Calculated properties

Calculations on interstitial Ca ($\mathrm{Ca_{i}}$) in Ba$_{2}$CaBi$_{2}$ intermetallic (#36) with HSE06 (remark: further charges may be stable) yield a (2+/+) thermodynamic transition level above the valence band edge of 1.28 eV, a (2+/+) thermodynamic transition level below the conduction band edge of 0.09 eV, a (+/0) thermodynamic transition level above the valence band edge of 1.34 eV and a (+/0) thermodynamic transition level below the conduction band edge of 0.02 eV.
Calculations on a N atom occupying a Ge lattice site ($\mathrm{N_{Ge}}$) in Sr$_{3}$GeO (#62) with r2SCAN+rVV10 with HSE06 band edges yield a (+/0) thermodynamic transition level above the valence band edge of 0.36 eV and a (+/0) thermodynamic transition level below the conduction band edge of 0.37 eV.
With HSE06, we obtain for a Li atom occupying a Sr lattice site ($\mathrm{Li_{Sr}}$) in strontium thorium bromide (SrThBr$_{6}$) (#51) a (+/-) thermodynamic transition level above the valence band edge of 0.79 eV and a (+/-) thermodynamic transition level below the conduction band edge of 3.03 eV.
With PBE0, we obtain for an In-site vacancy ($\mathrm{V_{In}}$) in indium gallium zinc oxide (InGaZnO$_{4}$) (#10) (chemically ordered alloy) a (2-/3-) thermodynamic transition level above the valence band edge of 1.84 eV.